Calculated properties

With r2SCAN+rVV10, we obtain for the NH<sub>3</sub> adsorption complex on an amorphous SiO<sub>2</sub> surface carrying Si-CH<sub>3</sub> groups (4.1 groups/nm²) (coverage 0.69 per nm², intact) (remark: one small patch, and a learned potential made the glass) a substrate deformation energy E<sub>def</sub>,sub of 0.02 eV, an adsorbate strain energy (distortion/interaction analysis) of 0.00 eV, an interaction energy of adsorbate and substrate frozen in their adsorbed geometries of -0.39 eV, an E<sub>c</sub>^nl contribution to E<sub>ads</sub> of -0.15 eV, a change in zero-point energy upon adsorption of 0.06 eV and a maximum harmonic frequency of the adsorbate of 3577 cm⁻¹.